[rev-vdW-DF2] Sn5 cluster adsorbed on Si(111) with 1 ML H (H to top Si atom ratio of 1:1), lowest-lying isomer found, unreacted with the support (remark: the same calculation in r2SCAN+rVV10 missed its lab check; rests on an intact structure that is metastable against reacting with the surface; the program warned about an electronic state): E_bind per atom, free-atom reference (positive = stable) = 2.58 eV